Simulation summary

TlSe-type GaInSe₂, Sn substitutional on Ga (Sn_Ga), substitution level 1/8
functional: HSE06
N(E) within ~0.4 eV of E_F: 0.051 states/eV per atom

CrFe2Pt9 in P4/mmm
functional: PBEsol
remark: not the ground state
N(E) within ~0.4 eV of E_F: 1.137 states/eV per atom
electron spin polarization in an energy window around E_F: -7.64 %
largest atomic spin magnetic moment: 3.318 μB

Al₂Ga₄N₅As in No. 156, O substitutional on N (O_N) (site 5 of 5), substitution level 1/15
functional: r2SCAN
N(E) within ~0.4 eV of E_F: 0.133 states/eV per atom

Bi₂FeZr₃Hf₃ in No. 189, Ta substitutional on Zr (Ta_Zr), doped with 16.7% tantalum
functional: HSE03
N(E) within ~0.4 eV of E_F: 0.577 states/eV per atom

Ir2Cu3Al5 in C2/m, Zn substituting for Cu (10-fold site), 1 in 12
functional: r2SCAN
N(E) within ~0.4 eV of E_F: 0.299 states/eV per atom

ZrHfY₂N₄ in No. 10
functional: HSE12s
N(E) within ~0.4 eV of E_F: 0.198 states/eV per atom

AlCo₈TaTi₂ in No. 25, vanadium substitutional on Ti (next to 2 Al, 12 Co and 2 Ti), substitution level 1/4
functional: PBEsol
N(E) within ~0.4 eV of E_F: 1.397 states/eV per atom
electron spin polarization in an energy window around E_F: -10.59 %
net spin magnetic moment per cell: 3.946 μB
largest atomic spin magnetic moment: 0.318 μB

L12 FePd3 in Pm-3m, Bi substituting for Pd, 1 in 24
functional: r2SCAN
N(E) within ~0.4 eV of E_F: 0.730 states/eV per atom
electron spin polarization in an energy window around E_F: -54.61 %
largest atomic spin magnetic moment: 3.641 μB

Sn₃Zr₅ in No. 193
functional: r2SCAN+SOC
N(E) within ~0.4 eV of E_F: 0.584 states/eV per atom

BaRhAl6 in P4/mmm, Tl substituting for Al (next to 5 Al), 1 in 24
functional: HSE06
N(E) within ~0.4 eV of E_F: 0.304 states/eV per atom

U₂N₂Te in No. 164
functional: BEEF-vdW
N(E) within ~0.4 eV of E_F: 1.597 states/eV per atom
electron spin polarization in an energy window around E_F: 88.85 %
largest atomic spin magnetic moment: 1.933 μB

AgPd₁₄Cr in No. 123
functional: r2SCAN
N(E) within ~0.4 eV of E_F: 1.230 states/eV per atom
electron spin polarization in an energy window around E_F: 30.83 %
largest atomic spin magnetic moment: 3.366 μB

Zr3CN2 in P-6m2
functional: SCAN
N(E) within ~0.4 eV of E_F: 0.251 states/eV per atom

Ti₄ZrHfN₆ in No. 156, neutral N vacancy (V_N) (site 2 of 6), 48 atoms/cell
functional: PBEsol
N(E) within ~0.4 eV of E_F: 0.395 states/eV per atom

Ni₃Pt₄CoSi₄ in No. 6, neutral Pt vacancy (V_Pt) (12-fold site), 24 atoms/cell
functional: r2SCAN
N(E) within ~0.4 eV of E_F: 0.301 states/eV per atom

V2WFe in Fm-3m, neutral W-on-Fe antisite, 32-atom cell
functional: r2SCAN
remark: doubtful: the average over energy may be far from the value at the Fermi level itself, and can even change the other way
N(E) within ~0.4 eV of E_F: 0.567 states/eV per atom

VB₃ in No. 12
functional: r2SCAN
N(E) within ~0.4 eV of E_F: 0.178 states/eV per atom
VRH shear modulus G: 252.9 GPa
Young's modulus (Voigt–Reuss–Hill average): 580.7 GPa
Poisson's ratio (Hill): 0.148
polycrystalline longitudinal sound velocity: 11.67 km/s
polycrystalline shear wave velocity: 7.503 km/s

Zr₃S₂Te₄ in No. 156, Se substitutional on S (Se_S) (site 1 of 2), doped with 25% selenium
functional: HSE12s
N(E) within ~0.4 eV of E_F: 0.157 states/eV per atom

Mo₆V in No. 166
functional: r2SCAN+D3(BJ)
N(E) within ~0.4 eV of E_F: 0.515 states/eV per atom

La2AgGa10 in C2/m
functional: TM
N(E) within ~0.4 eV of E_F: 0.299 states/eV per atom

Ni₃ZrSi₂ in No. 191, Ti substitutional on Zr (Ti_Zr), substitution level 1/6
functional: r2SCAN
N(E) within ~0.4 eV of E_F: 0.506 states/eV per atom
electron spin polarization in an energy window around E_F: -4.38 %
net spin magnetic moment per cell: 10.47 μB
largest atomic spin magnetic moment: 1.141 μB

Hf2Ti3Nb3C4 in P3m1, neutral Hf-on-Nb antisite (site 1 of 3), 48-atom cell
functional: r2SCAN
N(E) within ~0.4 eV of E_F: 0.610 states/eV per atom

Ga₄PdPt₃Y₂ in No. 115, neutral Pt vacancy (V_Pt) (4-fold site), 30 atoms/cell
functional: HSE06
N(E) within ~0.4 eV of E_F: 0.453 states/eV per atom

TiAu2 in I4/mmm, W substituting for Ti, 1 in 9
functional: PBEsol
N(E) within ~0.4 eV of E_F: 0.725 states/eV per atom
electron spin polarization in an energy window around E_F: 15.05 %
net spin magnetic moment per cell: 2.258 μB
largest atomic spin magnetic moment: 0.389 μB

VNaCs₂Cl₆ in No. 225, Te substitutional on Cl (Te_Cl), doped with 16.7% tellurium
functional: r2SCAN
N(E) within ~0.4 eV of E_F: 0.111 states/eV per atom
electron spin polarization in an energy window around E_F: 97.70 %
net spin magnetic moment per cell: 1 μB
largest atomic spin magnetic moment: 1.747 μB

FeZr₅Sb₃ in No. 193, Bi substitutional on Sb (Bi_Sb), substitution level 1/12
functional: BEEF-vdW
N(E) within ~0.4 eV of E_F: 0.708 states/eV per atom
electron spin polarization in an energy window around E_F: -2.61 %

NiRh₂ScB in No. 123, neutral Rh-on-Sc antisite (Rh_Sc), 30 atoms/cell
functional: PBEsol
N(E) within ~0.4 eV of E_F: 0.545 states/eV per atom
electron spin polarization in an energy window around E_F: -23.16 %
net spin magnetic moment per cell: 3.462 μB
largest atomic spin magnetic moment: 1.530 μB

Ge3Te4 in R-3m, Pb substituting for Ge (site 1 of 2), 1 in 12
functional: LDA
N(E) within ~0.4 eV of E_F: 0.551 states/eV per atom

Sc2IrAg in Fm-3m, neutral Ag vacancy, 32-atom cell
functional: HISS
N(E) within ~0.4 eV of E_F: 0.442 states/eV per atom

Co3Pt in I4/mmm, neutral Pt vacancy, 32-atom cell
functional: SOGGA11
N(E) within ~0.4 eV of E_F: 1.288 states/eV per atom
electron spin polarization in an energy window around E_F: -62.41 %
net spin magnetic moment per cell: 44.17 μB
largest atomic spin magnetic moment: 1.796 μB

Y₈As₃Te₄Se in No. 166, neutral As vacancy (V_As), 32 atoms/cell
functional: HSE06
N(E) within ~0.4 eV of E_F: 0.367 states/eV per atom

Al₇La₆ in No. 166, Gd substitutional on La (Gd_La) (16-fold site), substitution level 1/12
functional: r2SCAN
N(E) within ~0.4 eV of E_F: 0.640 states/eV per atom
electron spin polarization in an energy window around E_F: 2.92 %
net spin magnetic moment per cell: 6.258 μB
largest atomic spin magnetic moment: 7.283 μB